- Mo (No. 229), substitutional Cl-S pair (both on Mo sites), supercell of 108 sites, pair 2.84 Å apart on sites 2.73 Å apart, no host atom adjacent to both: PBEsol on rescaled r2SCAN geometries (remark: the same calculation in r2SCAN missed its lab check on indium's pairs in Cu and Ag) binding energy (positive for attraction) 0.683 eV
- Ru (No. 194), pair of off-center substitutional Cl atoms on Ru sites, 96-site supercell, Cl pair at 4.21 Å on lattice sites 4.27 Å apart, no neighbours of the host in common, 3 Ru neighbours per Cl: PBEsol on rescaled r2SCAN geometries (remark: the same calculation in r2SCAN missed its lab check on indium's pairs in Cu and Ag; may include binding to the vacancy beside Cl) binding energy (positive for attraction) 0.015 eV
- Cu (Fm-3m), Co-P pair (Co on Cu's site and P on Cu's site), 108-site supercell: RPBE on rescaled r2SCAN geometries (remark: the same calculation in r2SCAN missed its lab check on indium's pairs in Cu and Ag) E_b of the most stable configuration found (E_b > 0 for attraction) 0.166 eV